Computed values

Q: What does VASP (r2SCAN) with the Fermi model give for 35 nm P-doped Si (2×10²⁰ cm⁻³) on B-doped Si (1×10¹⁸ cm⁻³) after annealing at 1000 °C for 3 s?
A: The dopant drive-in is 18.0 nm, the Rs is 195 Ω/sq, the profile abruptness at Xj is 1.68 nm/decade and the active doping level at the surface is 14.0 10¹⁹ cm⁻³.

Task: estimate the DFT code (PBEsol) result for 35 nm of Si with 3×10²⁰ cm⁻³ As on 1×10¹⁸ cm⁻³ B, after 0.05 s at 1200 °C.
Answer: dopant drive-in 3.90 nm, Rs 183 Ω/sq, profile abruptness at Xj 0.578 nm/decade and active doping level at the surface 18.8 10¹⁹ cm⁻³